Formula & Space group & System & Method & Remark & Result \\
\hline
rearranged amorphous Si$_{3}$N$_{4}$ with F and NH & - & recoil ejection of NH from the surface, one run with NH recoiling as a unit at an initial 8.585 eV along the outward normal, bound to the surface by 2 N–Si bonds, its N starting 0.68 Å below the uppermost atom, 1.16 nm² supercell at 0 K & r2SCAN molecular dynamics & a learned potential made the glass & peak force opposing NH ejection 7.41 eV/Å; upward displacement of the NH at maximum restoring force 0.53 angstrom; NH exit angle relative to the normal as it clears the surface 59 deg; in-plane centre-of-mass kinetic energy of the NH group as it comes free 0.39 eV; E$_{kin}$ (rot. + vib.) of the outgoing NH as it escapes the surface 0.16 eV; kinetic energy in the slab upon escape of the NH species 0.76 eV \\
amorphous indium gallium zinc oxide with an atomic ratio of In:Ga:Zn = 4:2:3 & - & O atom (bonded to 2 In and 2 Zn; 2.46 Å from the defect) at an O vacancy holding one H (charge -1; as H on metal; the missing O was bonded to 2 In and 1 Zn; nearest metals In at 1.7 Å, In at 2.1 Å, Zn at 2.1 Å, In at 3.4 Å and In at 3.5 Å) & r2SCAN & such values missed their lab check; a learned potential made the glass; metals trap two of the electrons, and in HSE06 such forms are almost never as stable as charge +1 & ¹⁷O C_Q 3.03 MHz; EFG asymmetry parameter η 0.55 \\
melt-quenched amorphous InGaZnO$_{4}$ (quench rate 270 K/ps) & - & Ga atom (neighbours O at 1.79, 1.85 and 1.88 Å; H at 1.58 Å; nearest metal Zn at 2.93 Å; 1.58 Å from the defect) at an O vacancy holding one H (charge -1; as H on metal; the missing O was bonded to 2 In and 2 Ga; nearest metals Ga at 2.1 Å, In at 2.4 Å, Ga at 2.4 Å, In at 2.8 Å and In at 3.2 Å) & r2SCAN & such values missed their lab check; a learned potential made the glass; it may ionize in a larger cell; metals trap two of the electrons, and in HSE06 such forms are almost never as stable as charge +1; includes a lasting rearrangement of the glass; the sign means little, as η is near 1 & ⁷¹Ga quadrupolar coupling constant C_Q 23.3 MHz; EFG asymmetry parameter η 0.98 \\
an isolated pair of neutral C and Na atoms & - & lowest electronic state found, positive if the Na end is positive & scalar-relativistic r2SCAN & - & electric dipole moment μ(r = 1.3 Å) 5.81 D; electric dipole moment μ(r = 1.4 Å) 3.80 D; electric dipole moment μ(r = 1.5 Å) 4.94 D; electric dipole moment μ(r = 1.6 Å) 5.60 D; electric dipole moment μ(r = 1.8 Å) 6.35 D; electric dipole moment μ(r = 2 Å) 6.94 D \\
Cl-passivated Ge(001)-(2×1) & - & neutral In atom on Ge's site, in-plane supercell area 1.28 nm² & r2SCAN+rVV10 & - & average In–host bond length for In in the sixth atomic layer 2.56 angstrom; mean length of the In atom's bonds to the host (in the ninth atomic layer) 2.56 Å; mean length of the In atom's bonds to the host (in the top atomic layer, without that site's Cl) 2.61 Å \\
polar orthorhombic (Pca21) HfO2 with La on 12.5% of the cation sites, Ce on 6.25% of the cation sites and compensating vacancies on 3.12% of the O sites & - & stress-free, one quasi-random Hf26La4Ce2O62 cell, lowest unconstrained path found for polarization reversal in 32 formula units & r2SCAN & not checked against measurements; the polar phase is strongly distorted & switching barrier E$_{b}$ 19.9 meV per formula unit \\
SiO$_{2}$ (amorphous, ordinary density, from bond switching) & - & one Ne atom, passing through a ring of 8 Si and 8 O at one periodic cell's bottleneck, centred 2.15 Å from the nearest atom of the undisturbed structure, closest contact 2.43 Å between Ne of the gas and O of the glass & transition-state theory on r2SCAN+rVV10 & this method missed its lab check on average over such films; the glass is a bond-switching model; uncertain by an order of magnitude or more; this model of silica is too open, and so too permeable & common logarithm of that cell's permeation coefficient in mol/(m s Pa) for a dilute gas at 25 °C -20.4; common logarithm of that cell's permeation coefficient in mol/(m s Pa) for a dilute gas at 200 °C -17.9; common logarithm of that cell's permeation coefficient in mol/(m s Pa) for a dilute gas at 400 °C -16.6; common logarithm of that cell's permeation coefficient in mol/(m s Pa) for a dilute gas at 900 °C -15.3 \\
gaseous TiMe2⁺ & - & cation of: dimethyltitanium & ωB97M-V//ωB97X-D3(BJ) & - & 2S+1 (ground state) 2 \\
cobalt at the coincidence-lattice interface of copper (111) with the (0001) face of β-phase Si$_{3}$N$_{4}$ & - & solute on the most open Cu site, one per 0.50 nm², 9:1 cell match, 0° rotation, Si$_{3}$N$_{4}$ strain -0.3% and -0.3% & r2SCAN & not checked against measurements; an idealized interface, with no sites tried inside the Si3N4 & solute segregation energy, referenced to a substitutional site in bulk Cu (negative values favour segregation) 0.11 eV \\
clean (0001) surface of ruthenium & - & HfCl4 adsorbed on a full inhibitor layer of methanesulfonic acid (bound by MeSO3H → CH3SO3* + ½ H2; 5.7 per nm²), in-plane cell area 1.57 nm² & optB88-vdW//r2SCAN+rVV10 & not checked against measurements & molecular adsorption energy, E(surface + molecule) − E(surface) − E(molecule) -1.63 eV \\
B2 BeNi & - & - & TASK & not checked against measurements; the lattice has imaginary phonons at 295 K in one or more functionals & spin-summed Fermi surface area 41.5 Å⁻²; mean Fermi velocity v$_{F}$ 6.96 ×10⁵ m/s; N(E$_{F}$) 0.598 states/(eV atom) \\
wurtzite GaN & - & Ge substitutional on N ($\mathrm{Ge_{N}}$), lowest-energy structure taken separately for each charge & DD-r2SCAN & not checked against measurements & (+/0) defect level above the top of the valence band 1.59 eV; pressure coefficient of the (+1/0) charge transition level with respect to the valence band edge 2 meV/GPa; pressure coefficient of the depth of the (+1/0) charge transition level below the conduction band edge 35 meV/GPa \\
the aqueous cleavage of the Si-O bond of Si(OSiH3)2(NH2)-OSiH3 (a cluster model of silicon oxynitride) by HF2⁻ & - & 3 further explicit waters, etchant at 1 mol/L, associative path & LC-ωPBE-D3(BJ)/SMD//B3LYP-D4 & this method missed its lab check; in ωB97M-V/SMD it lies below a neighboring minimum, so is no barrier from that side & free energy of the Si–F bond-forming transition state TS1 relative to the isolated reactants at 25 °C 43.6 kJ mol⁻¹ \\
reaction Rh(acac)(cod)* → Rh(acac)* + cod* on Rh(111) precovered with 3.8 NH per nm² & - & 1.57 nm² cell, acac: acetylacetonate, cod: 1,5-cyclooctadiene & harmonic transition-state theory on rev-vdW-DF2 & this method missed its lab check on clean surfaces' barriers; DFT didn't follow the whole path; may be too fast, as any rise to the separated fragments isn't counted & base-10 logarithm of the forward reaction rate constant in s⁻¹ at 200 °C -8.0; base-10 logarithm of the forward reaction rate constant in s⁻¹ at 300 °C -4.0; base-10 logarithm of the forward reaction rate constant in s⁻¹ at 400 °C -1.3; log10 of the reactive uptake coefficient at 300 °C, excluding site blocking by the layer -7.5 \\
gas-phase reaction Cu(dmae)2 → Cu(dmae) + dmae & - & dmae: 2-dimethylaminoethoxo & PBE0-D3(BJ) & - & Cu-O bond length to the leaving ligand in the reactant 1.865 angstrom; Cu-N bond length to the leaving ligand in the reactant 2.063 angstrom; overall Wiberg-Mayer bond order between the leaving ligand and the rest of the complex 0.64; QTAIM charge of the leaving ligand in the reactant -0.55 e; D$_{e}$ (frozen fragment geometries) 413 kJ mol⁻¹ \\
thermal ALD of Mo on Mo(110) using MoO$_{2}$I$_{2}$ and SiH$_{4}$ & - & doses: 10 Pa for 2 s then 100 Pa for 10 s, with 5 s purges & a mean-field microkinetic model on RPBE//rev-vdW-DF2 (worse than guessing on published processes) & this model missed its lab check; saturation is unsure, as dense layers rebuild the surface; no growth of Mo, with solid Si favoured; that may be false, as this functional puts deposition too far uphill & net growth per cycle (GPC) of Mo at 100 °C 0.00 atoms/nm²; net growth per cycle (GPC) of Mo at 200 °C 0.00 atoms/nm²; net growth per cycle (GPC) of Mo at 300 °C 0.00 atoms/nm²; net growth per cycle (GPC) of Mo at 400 °C 0.00 atoms/nm² \\
clean (0001) surface of cobalt & - & bis(cyclopentadienyl)cobalt adsorbed on a full inhibitor layer of aniline (bound by aniline → C6H6N* + ½ H2; 2.0 per nm²), 1.47 nm² slab cell, gas phase at 10 Pa & transition-state theory on optB88-vdW//r2SCAN+rVV10 & not checked against measurements; its electronic state is in doubt; the inhibitors move aside, over an unknown barrier; with estimated vibrations & log10 θ$_{eq}$ of the intact molecule at 250 °C, neglecting reactions -2.3 \\
gas-phase electron–PCl$_{2}$(NCO) collision process yielding the PCl(NCO)⁺ fragment ion, a neutral Cl atom and 2 free electrons & - & - & ωB97M-V//ωB97X-D3(BJ) & not checked against measurements & thermodynamic threshold energy at 0 K 11.41 eV \\
Si(100)-(2×1):H, one H per surface dimer atom & - & reaction Si-H* + Hf(NEtMe)4 → Si-Hf(NEtMe)3* + HNEtMe (ligand exchange on a hydrogen-ended surface), in-plane supercell area 1.18 nm² & transition-state theory on rev-vdW-DF2//r2SCAN+rVV10 & not checked against measurements; a lower path may exist; crowded by its periodic images; the products lie above the transition state & log10 of the rate coefficient in s⁻¹ for crossing the barrier out of the adsorbed state at 100 °C 5.6; log10 of the rate coefficient in s⁻¹ for crossing the barrier out of the adsorbed state at 200 °C 7.1; log10 of the rate coefficient in s⁻¹ for crossing the barrier out of the adsorbed state at 300 °C 8.1; log10 of the rate coefficient in s⁻¹ for crossing the barrier out of the adsorbed state at 400 °C 8.8 \\
the product complex of the gas-phase ligand exchange SiCl(CH3)3 + AlH3 → SiH(CH3)3 + AlH2Cl & - & singlet & ωB97X-D3(BJ) & - & d(Si–Cl) for the bond broken by the reaction 3.63 angstrom; Mayer bond order of the Si–Cl bond broken in the reaction 0.03; d(Al–H) for the bond broken by the reaction 1.85 angstrom; Mayer bond order of the Al–H bond broken in the reaction 0.25; Si–H separation for the bond created by the reaction 1.53 angstrom; bond order (Mayer) of the Si–H bond formed on going from reactants to products 0.67 \\
O vacancy near the interface between amorphous SiO$_{2}$ and monolayer MoS$_{2}$, SiO$_{2}$ on top & - & 2.5 Å into the amorphous SiO2 from interface 1, total charge 0, reaction: Si-Si + HF → Si-F + H-Si & RPBE + transition-state theory with a kT/h prefactor & one path at one site in one model; not checked against measurements & order of magnitude, log10(k/s⁻¹), of the forward rate with zero-point vibrational energy correction at 125 °C 2.1; order of magnitude, log10(k/s⁻¹), of the forward rate with zero-point vibrational energy correction at 400 °C 6.8; decadic logarithm of the ZPVE-corrected rate constant of the reverse reaction in s⁻¹ at 125 °C -28.7; decadic logarithm of the ZPVE-corrected rate constant of the reverse reaction in s⁻¹ at 400 °C -11.5 \\
amorphous In-Ga-Zn oxide (In:Ga:Zn = 5:1:6) & - & O atom (bonded to 2 In, 1 Ga and 1 Zn; 3.32 Å from the defect) at an O vacancy holding two H (charge +2; as one H on metal and a hydroxyl; the missing O was bonded to 3 In; nearest metals In at 2.0 Å, In at 2.3 Å, In at 2.6 Å, In at 2.9 Å and In at 3.3 Å) & r2SCAN & not checked against measurements; a learned potential made the glass; without the cell's charged background, about 0.2 eV higher per unit of positive charge; with the core hole its sign may differ & initial-state contribution to the O 1s binding energy shift from the average over O atoms in the defect-free film 0.12 eV; O 1s BE shift (initial state only, same atom, defective minus pristine) 0.27 eV \\
one Li atom on a free-standing pristine ZrS$_{2}$ monolayer with the octahedral 1T structure & - & - & HSE06+rVV10 on r2SCAN+rVV10 geometries & the same calculation in r2SCAN+rVV10 missed its lab check & E$_{bind}$ at the most favourable binding site, free-atom reference, positive when bound 2.95 eV \\
F-atom loss on electron ionization of gaseous SiF₂I₂ (products: SiFI₂⁺ + F + 2 e⁻) & - & - & CCSD(T)//ωB97X-D3(BJ) & not checked against measurements & thermodynamic threshold energy at 0 K 14.01 eV \\
gas-phase dissociation PH2(NHMe)⁺ → PH2 + NHMe⁺ (rearranged) & - & - & ωB97M-V//ωB97X-D3(BJ) & not checked against measurements & D(0 K) 0.82 eV \\
aqueous cleavage of the Sb-O bond of Sb(OH)2-OSb(OH)2 (a cluster model of the native oxide of a III-V compound of Sb) by HCl & - & extra explicit H2O: 3, etchant: 1 mol/L, preassociated, mechanism: associative & ωB97M-V/SMD//B3LYP-D4 & this method missed its lab check; no saddle was found, so a constrained structure stands in for it & ΔG‡ for Sb-O bond cleavage via TS3 measured from the separated reactants at 25 °C -0.7 kJ mol⁻¹ \\
Al$_{7}$InN$_{8}$ & Cm & Sn substitutional on In ($\mathrm{Sn_{In}}$), chemically ordered alloy & r2SCAN & this charge state isn't settled & nearest-neighbor Sn-N distance (charge state 0) 2.09 angstrom; Sn displacement from the ideal lattice site, charge state 0 0.12 angstrom \\
amorphous In-Ga-Zn oxide (In:Ga:Zn = 3:1:1) & - & Zn atom (bonded to 5 O at 1.90 to 2.40 Å), defect-free, quenched sample 4 & r2SCAN with semicore states & such values missed their lab check; a learned potential made the glass & ⁶⁷Zn quadrupole coupling C_Q (eQV_zz/h) 18.9 MHz \\
gas-phase reaction YCl2Br → YCl2 + Br & - & - & a collision-limit estimate on CCSD(T)//PBE0-D3(BJ) & not checked against measurements & log₁₀ of the upper-bound high-pressure-limit rate coefficient in s⁻¹ at 200 °C -33.3; log₁₀ of the upper-bound high-pressure-limit rate coefficient in s⁻¹ at 300 °C -24.6; log₁₀ of the upper-bound high-pressure-limit rate coefficient in s⁻¹ at 400 °C -18.5 \\
Mo(NH)(OH)Cl$_{2}$ on β-Mo$_{2}$N(001) with both Mo and N atoms in the terminating layer & - & - & RPBE//rev-vdW-DF2 & the same calculation in rev-vdW-DF2 missed its lab check; the program warned about an electronic state & ΔE$_{form}$, energy zero set by solid Mo and HCl, NH$_{3}$, H$_{2}$O and H$_{2}$ gases -3.29 eV \\
Si–Si bond-breaking reaction in H2O solution between the HF$_{2}$⁻ anion and a corner SiF-Si unit of the H-saturated Si10 cage representing a silicon (111) facet & - & 3 additional explicit water molecules, 1 M etchant, associative mechanism & ωB97M-V/SMD//B3LYP-D4 & this method missed its lab check; no saddle was found, so a constrained structure stands in for it & Gibbs free energy of TS2 (Si–Si bond cleavage) relative to the separated reactants at 25 °C 72.5 kJ mol⁻¹ \\
hydroxylated monoclinic HfO$_{2}$(001) surface (7.6 bridging OH/nm²) & - & surface O atom (bonded to 2 Hf, and to Hf of the adsorbate; 0.6 Å below the adsorbate-free surface's top heavy atom; one of 2 alike) beside the adsorbed product of the step O-H* + Hf(NMe2)4 → O-Hf(NMe2)3* + HNMe2, at a coverage of 0.95/nm² & r2SCAN on r2SCAN+rVV10 geometries & the product may have lower forms & ground-state Bader charge of O -1.32 e; Bader charge on core-ionised O, counting the hole's positive charge -0.80 e; range of initial-state O 1s core-level shifts among like atoms (max − min) 0.29 eV \\